Simulation summary

formula; symmetry; method; modulus of rigidity [GPa]; Young's modulus [GPa]; experimental value
tetragonal TlMn2As2; I4/mmm; DFT-r2SCAN; 19; 49; -
triclinic B2O3 (boron oxide); P1; r²SCAN+rVV10; 9; 20; B2O3 (amorphous, glass): shear modulus 6.55 GPa (298 K), Young's modulus 17.4 GPa (ultrasonic)
triclinic Mo6Zn7O24; P-1; r²SCAN+U; 22; 57; -
tetragonal Ga4FeLaGe2; P4/mmm; DFT-r2SCAN; 25; 67; -
rhombohedral IrFe2YB2; R-3m; DFT-r2SCAN; 111; 269; -
cubic NiCo3; Fm-3m; DFT-r2SCAN; 64; 173; -
monoclinic Be2MgS3; Cc; DFT-r2SCAN; 43; 110; -
rhombohedral CuB2O4 (copper metaborate); R-3; r²SCAN+U; 115; 293; -